Q: What does r2SCAN+rVV10 give for SnVO3F (C2/c)?
A: The enthalpy of formation is -2.40 eV/atom.

Task: estimate the r2SCAN+rVV10 result for Zn₂O(CN₂) (Pmn2₁, orthorhombic).
Answer: enthalpy of formation -0.63 eV/atom

Q: What does r2SCAN+U give for BiCuO₃ (Fd-3m, cubic)?
A: The enthalpy of formation is -0.62 eV/atom.

Task: estimate the r2SCAN+rVV10 result for Bi₂Ga₄O₈(O₂) (Pnma, orthorhombic).
Answer: enthalpy of formation -1.74 eV/atom

Q: What does r2SCAN+U give for NiSO4 (Cmcm)?
A: The enthalpy of formation is -1.52 eV/atom.
Experimentally, NiSO4 (Cmcm) has a formation enthalpy of -873 kJ/mol, or -1.51 eV/atom (orthorhombic, 298 K).

Q: What does r²SCAN give for La3Si3Sb (Cmcm)?
A: The enthalpy of formation is -0.94 eV/atom.

Q: What does r2SCAN+rVV10 give for TbTm4OsTe4 (P21/m)?
A: The enthalpy of formation is -1.27 eV/atom.

Task: estimate the r2SCAN+rVV10 result for Pr₂B₄O₈ICl (P1, triclinic).
Answer: enthalpy of formation -2.85 eV/atom

Task: estimate the PBEsol result for AuIn₂Sn (R-3m, rhombohedral).
Answer: enthalpy of formation -0.13 eV/atom

Task: estimate the r2SCAN+rVV10 result for AlSn₂Se₅F (C2/m, monoclinic).
Answer: enthalpy of formation -1.00 eV/atom

Task: estimate the r²SCAN result for GaAl₂BN₄ (P2₁, monoclinic).
Answer: enthalpy of formation -1.27 eV/atom

Q: What does r²SCAN give for ScNi₄Si₃ (Pmmn, orthorhombic)?
A: The enthalpy of formation is -0.71 eV/atom.

Task: estimate the r²SCAN result for La₃O₄ (P-3m1, trigonal).
Answer: enthalpy of formation -3.50 eV/atom

Task: estimate the r²SCAN result for NbW₂Mn₄B₄ (I4/mmm, tetragonal).
Answer: enthalpy of formation -0.31 eV/atom

Task: estimate the r²SCAN result for HgZnTe₂ (P-4m2, tetragonal).
Answer: enthalpy of formation -0.37 eV/atom

Q: What does r2SCAN+rVV10 give for Sn2VO4F (Pbca)?
A: The enthalpy of formation is -2.19 eV/atom.